Simulation summary

TiMo2Se6 (P3m1, no. 156), biaxial ε_∥ = -1%, (0001) plane by r2SCAN+D3(BJ) (remark: without LO-TO splitting) => highest zone-center phonon 354 cm⁻¹
Ta2NbRu (Fm-3m, no. 225) by PBEsol => formation energy -0.27 eV per atom
Ge2Si5C (Pmm2, no. 25) by PET-OMat-S (machine-learned potential) => formation energy 0.18 eV per atom
ordered Mg0.5Cd0.5S0.5Se0.5 (P3m1, no. 156) by PBEsol+D3 => volume 24.7 Å³ per atom
MgZnPb2As4 (I-4) by vdW-DF3-opt1 => lowest optical phonon at the zone centre (negative if imaginary) 41.31 cm⁻¹
Ru2AlSi (Fm-3m), +0.5% uniaxial strain along [110] by r2SCAN => lowest optical phonon at the zone centre (negative if imaginary) 203.7 cm⁻¹
ordered Cd0.5Hg0.5C2N2Se1.5S0.5 (P1, no. 1) by MACE-MPA-0 (machine-learned potential) => volume 25.2 Å³ per atom
CaTlAlS4 (Cmcm) by mTASK (remark: doubtful) => hole mass (harmonic mean over directions) 1.457 m_e
CrFeCoGa (F-43m), on the lattice of CrFeCoSi by PET-OMat-S (machine-learned potential) (remark: without LO-TO splitting) => highest zone-center phonon 296 cm⁻¹
ordered Sc0.25Ga0.25Al0.5N (Pm, no. 6), biaxial ε_∥ = -0.5%, (100) plane by DD-RSH-CAM => calculated smallest direct gap 4.933 eV
TlRbSe (F-43m, no. 216) by DD-RSH-CAM => calculated smallest direct gap 2.615 eV
barium disilicide (P6/mmm, no. 191) by M06-SX => density of states within about 0.2 eV of the Fermi level 0.418 states/eV per atom, mean Fermi velocity 7.946 10⁵ m/s
Sn3Ge2Pb (I-4m2, no. 119) by WC => density of states within about 0.2 eV of the Fermi level 0.145 states/eV per atom
CaTiV2O8 (I-4m2, no. 119) by PET-MAD-S 1.6 (machine-learned potential) => lowest optical phonon at the zone centre (negative if imaginary) 75.19 cm⁻¹
ordered LiGa0.5Al0.5O2 (I-4, no. 82) by PBEsol => lowest optical phonon at the zone centre (negative if imaginary) 246.1 cm⁻¹, mean electronic relative permittivity 3.091, mean lattice thermal conductivity at 300 K 21.69 W/(m K), lattice thermal conductivity across the c axis at 300 K 18.69 W/(m K), lattice thermal conductivity along the c axis at 300 K 27.69 W/(m K), mean lattice thermal conductivity at 300 K with a single isotope of each element 22.15 W/(m K)
ordered LiBa0.5Sr0.5Sb (P-3m1, no. 164) by PBEsol on HSE06 bands + spin-orbit coupling => electron mobility at 300 K (mean over directions) 56.39 cm²/(V s), electron mobility at 300 K (in the basal plane) 72.14 cm²/(V s), electron mobility at 300 K (along c) 24.89 cm²/(V s), hole mobility at 300 K (mean over directions) 146.2 cm²/(V s), hole mobility at 300 K (in the basal plane) 123.3 cm²/(V s), hole mobility at 300 K (along c) 191.8 cm²/(V s)